Computed values

Task: estimate the rev-vdW-DF2 result for monoclinic Zr2HfS3Se3 (Cm) (remark: doubtful).
Answer: conduction-band effective mass 0.54 m₀

Q: What does r²SCAN+rVV10 give for trigonal SiBiTe3 (P-31m)?
A: The conduction-band effective mass is 0.26 m₀.

Q: What does rev-vdW-DF2 give for Ga2SeS (R3m)?
A: The conduction-band effective mass is 0.15 m₀.

Q: What does optB88-vdW give for orthorhombic Rb2GeClIBr2 (Immm)?
A: The conduction-band effective mass is 0.13 m₀.